Compound, Space group, Theory, Formation energy [eV per atom]
LiAgTaNbO6, No. 5, optB88-vdW, -2.54